Calculations on substitutional Li on the Al site (LiAl) in aluminium nitride with r2SCAN with HSE06 band edges yield a maximum stable charge state, q_max of 4 e and a lowest stable defect charge state of -2 e.